NbTa₂CN₂ [Cm] by HSE06 -> N(E) within ~0.4 eV of E_F 0.347 states/eV per atom, formation energy referenced to the Amm2 phases of Ta₂NbN₃ and Ta₂NbC₃ -15.37 meV atom⁻¹
HgNa₂K₂As₂ [R3̄m] by evGW@r2SCAN -> calculated band-gap energy 2.00 eV
Al₃IrNb₂ [P6₃/mmc] by r2SCAN+rVV10 -> formation energy per atom -0.71 eV/atom
Pd2Tl3 [P-3m1], -1.6% biaxial strain in the (10-10) plane by r2SCAN -> average volume per atom 22.0 Å³/atom
Rh5Co [P4/mmm], at 6 GPa by r2SCAN (remark: doubtful) -> magnetic moment 0.00 Bohr magnetons per atom
AuKRbSb [P2₁/m] by r2SCAN -> formation energy per atom -0.61 eV/atom
Pt₂Co₃Gd [P6/mmm] by HISS -> magnetic moment 2.39 Bohr magnetons per atom
CuAuCo [P3m1], biaxially strained by +3% in the (112̄0) plane by EAM (force field) -> energy relative to the unstrained structure 15.67 meV atom⁻¹, avg. in-plane stress (+ = tension) 6.155 GPa
arsenic trifluoride [Cmcm] by evGW0@PBEsol -> calculated band-gap energy 6.68 eV
Rh₂Cr [Immm] by r2SCAN (remark: not the ground state; doubtful: a missing or small moment may come from starting with too little spin, or none) -> formation energy per atom 0.06 eV/atom
AuNa₃O [Pm3̄m], biaxially strained by +3% in the (001) plane by HSE06 -> calculated lowest direct bandgap 1.753 eV
Ga₃In₃N₅As [P3m1] by r2SCAN -> D_calc 6.390 g cm⁻³, ⟨d_NN⟩ 2.065 Å, unit-cell parameter a 3.272 Å, lattice parameter c 19.58 Å, average distance from the N site to its 4 nearest neighbors 2.032 Å